First-principles data

Formula  Space group  measured  Theory  Remark  Heat of formation [eV atom⁻¹]
RbCsO  F-43m  -  DFT-HSE06  -  -0.86
monoclinic ZnCdSi2Ge2O10  No. 5  -  DFT-PBEsol  -  -1.95
monoclinic CsKPdI2Cl2  No. 10  -  TM  -  -1.32
hexagonal MgCu5  No. 189  -  DFT-HSE06  -  -0.04
hexagonal sodium diselenide  No. 189  formation enthalpy -194.2 kJ/mol, or -1.006 eV/atom  PET-MAD-S 1.6 (machine-learned potential)  -  -0.98
cubic Ti7Ir  No. 200  -  DFT-HSE06  doubtful: it includes the strain energy of another functional's geometry  -0.14
monoclinic In2HgTe2  No. 11  -  DFT-HSE06  -  -0.25
tetragonal Pd8Te  No. 139  -  DFT-r2SCAN  -  -0.14
tetragonal K2NbO3F  No. 107  -  DFT-PBEsol  -  -2.64
monoclinic InAl2Te3  No. 12  -  DFT (LDA)  doubtful: it includes the strain energy of another functional's geometry  -0.30
rhombohedral LaSr4  No. 166  -  DFT-PBEsol  -  0.12
tetragonal MgAg2SnSe4  No. 121  -  DFT-r2SCAN  -  -0.58
orthorhombic Au2Ag2In3Sn5  No. 42  -  TM  doubtful: it includes the strain energy of another functional's geometry  -0.08
monoclinic silver metaphosphate  No. 12  -  DFT-PBEsol  -  -1.40
RhIrNi2Al4  Pmm2  -  DFT-HSE06  doubtful: it includes the strain energy of another functional's geometry  -0.97
orthorhombic Si5C3Sn2  No. 44  -  DFT-PBEsol  -  0.17